Simulation summary

MS0 gives a niobium dopant on a silicon site (site 1 of 2) in SiO2 (C2/c) (site fraction 1/18) (remark: doubtful: it includes the strain energy of another functional's geometry) a substitution energy of 2.27 eV.
r2SCAN meta-GGA predicts that Sn4Ir3 (P-1) has a volume of 20.2 Å³ per atom.